DFT results

compound & symmetry & case & method & remark & result \\
\hline
AgBi$_{2}$IrLu$_{2}$ & R3m & Co$_{\mathrm{Ir}}$ center, sublattice concentration 1/4 & DFT (PBE) & - & average DOS within approximately ±0.4 eV of the Fermi level 0.170 states/eV per atom \\
Hf$_{2}$LuZr & P$\bar{6}$m2 & - & DFT (PBEsol) & - & average DOS within approximately ±0.4 eV of the Fermi level 0.941 states/eV per atom \\
LaLuTe$_{6}$ & - & 2D form & RPBE & doubtful & average DOS within approximately ±0.4 eV of the Fermi level 0.264 states/eV per atom \\
Co$_{4}$MnNi$_{3}$ & P$\bar{4}$m2 & Fe$_{\mathrm{Co}}$ center (site 3 of 3), x_Fe = 25% & WC & - & average DOS within approximately ±0.4 eV of the Fermi level 1.246 states/eV per atom; spin polarization around the Fermi energy -10.15 %; net magnetic moment of the simulation cell (spin only) 11.06 Bohr magnetons; max. atomic spin moment m$_{s}$ 2.614 Bohr magnetons \\
Pt2S2SeTe & P3m1 & Sb substituting for Se, 1 in 4 & r²SCAN+rVV10 & - & average DOS within approximately ±0.4 eV of the Fermi level 0.215 states/eV per atom \\
Nb$_{2}$S$_{5}$Se$_{3}$W$_{2}$ & Pm & - & DFT (LDA) & doubtful: the average over energy may be far from the value at the Fermi level itself, and can even change the other way & average DOS within approximately ±0.4 eV of the Fermi level 0.365 states/eV per atom \\
TaNb2P3 & P-6m2 & V substituting for Nb, 1 in 8 & DFT (PBE) & - & average DOS within approximately ±0.4 eV of the Fermi level 0.292 states/eV per atom \\
Cr$_{3}$N$_{6}$NbTa$_{2}$ & P31m & - & SCAN & - & average DOS within approximately ±0.4 eV of the Fermi level 0.438 states/eV per atom; spin polarization around the Fermi energy 2.68 %; max. atomic spin moment m$_{s}$ 2.197 Bohr magnetons \\